DFT results

clean (100)-oriented TiN surface, C atom (in C12H29N3Ta; bonded to N and 3 C) of the adsorbed product of the step Ta(NtBu)(NEt2)3 → Ta(NtBu)(NEt2)2* + NEt2*, surface coverage 0.86 nm⁻² / r²SCAN on r²SCAN+rVV10 geometries (remark: the product may have lower forms; the hole is probably overscreened in this small cell) / Bader charge of C (with the core hole, counting its charge) -0.64 e / adsorbate's gain of Bader electrons with the core hole (which overstates the charge transfer) 0.67
hexagonal boron nitride, B(N)–C(N) pair, at the measured lattice, charge -1, atom: C with 3 B at 1.49 to 1.51 Å, part of the defect / DFT (r2SCAN) / Bader charge of C (ground state) -2.28 e
(101) surface of α-cristobalite SiO2 with a single-silanol density of 4.9 nm⁻², C atom (in C5H7NiO2; bonded to O and 2 C; one of 2 alike) of the adsorbed product of the step O-H* + Ni(acac)2 → O-Ni(acac)* + Hacac, surface coverage 0.61 nm⁻² / r²SCAN on r²SCAN+rVV10 geometries (remark: the product may have lower forms) / Bader charge of C (ground state) 0.76 e / Bader charge of C (with the core hole, counting its charge) -0.35 e / adsorbate's gain of Bader electrons with the core hole (which overstates the charge transfer) 0.17
Ru(0001), with a full layer of H in fcc hollows, C atom (bonded to N and 3 C; one of 2 alike) of intact adsorbed SiH2(NHtBu)2, coverage 0.63 per nm² / r²SCAN on r²SCAN+rVV10 geometries (remark: at best metastable, as a reacted form is lower) / Bader charge of C (ground state) 0.41 e / range of the initial-state C 1s shifts over the like atoms (highest less lowest) 0.07 eV